First-principles data

Compound	System	Functional	Remark	Result
the reaction BH3* → BH2* + H* on Ru(10-15)	-	r2SCAN+rVV10//rev-vdW-DF2	the same calculation in rev-vdW-DF2 missed its lab check	Ea from the adsorbed reactant 0.04 eV; saddle-point energy with respect to the gaseous reactant -3.16 eV
hydrogen-passivated Si(100)-2×1 surface with a single H on every dimer atom	C atom (in C9H17HfN2; bonded to 3 H and N; one of 4 alike) of the adsorbed product of the step Si-H* + HfCp(NMe2)3 → Si-Hf(C5H5)(NMe2)2* + HNMe2, 0.85 nm⁻² coverage	r2SCAN+rVV10	the product may have lower forms	shortest C–H bond 1.09 Å; distance from C to its farthest bonded H neighbor 1.10 Å; C–N bond length 1.45 Å; height relative to the topmost heavy atom of the surface before adsorption 4.3 Å
post-reaction complex of the ligand exchange RhCl3 + AlH(CH3)2 → RhHCl2 + Al(CH3)2Cl in the gas phase	2S+1 = 1	ωB97X-D3(BJ)	-	length of the Rh–Cl bond that is cleaved in the reaction 2.71 Å; Mayer bond index of the Rh-Cl bond that the reaction cleaves 0.29; length of the Al–H bond that is cleaved in the reaction 3.51 Å; Mayer bond index of the Al-H bond that the reaction cleaves 0.00; Rh–H separation for the bond created by the reaction 1.50 Å; MBO(Rh–H) for the bond formed during the reaction 0.93
O-doped wurtzite Al0.75Sc0.25N with O on 6.25% of anion sites and charge-compensating vacancies on 2.08% of cation sites	(0001) film, biaxial strain ε = -2%, one Al35Sc12N45O3 quasirandom cell, no domain walls	DFT (LDA)	the same calculation in r2SCAN+rVV10 missed its lab check	d33,f (clamped film, out-of-plane) 6.04 pm/V